| Crystal | Space group | Method | Result |
|---|---|---|---|
| Zn2SnGeN4 | I-4 | r2SCAN meta-GGA | electric field gradient V_zz at Sn -3.51 ×10²¹ V/m²; EFG asymmetry parameter η at the Sn site 0.00; electric field gradient V_zz at Ge -0.44 ×10²¹ V/m²; EFG asymmetry parameter η at the Ge site 0.00; magnitude of the Ge quadrupole coupling constant 2.08 MHz; highest pure quadrupole resonance frequency of germanium 0.347 MHz |
| O₁₂Sr₄TiZr₃ | P1̄, triclinic | r2SCAN meta-GGA | electric field gradient V_zz at Ti 0.55 ×10²¹ V/m²; EFG asymmetry parameter η at the Ti site 0.84; magnitude of the Ti quadrupole coupling constant 3.28 MHz; highest pure quadrupole resonance frequency of titanium 0.649 MHz |